DFT results

HSE06-D3(BJ)//r2SCAN+rVV10 predicts that the etch step (*O)2SiF2 + HF(g) + HF(g) → (*O)SiF3 + *OH + HF(g) (HF breaking the Si-O back bond, with a second HF as the proton's relay; once the site has reacted with 2 HF) on bare α-quartz SiO2(0001), closed by siloxane bridges (1.44 nm² cell) (remark: r2SCAN+rVV10 missed its lab check on barriers) has an activation barrier (from the adsorbed state) of 0.91 eV, a transition-state energy (relative to the separated reactants) of 0.22 eV and a reverse barrier (from the adsorbed products) of 0.78 eV.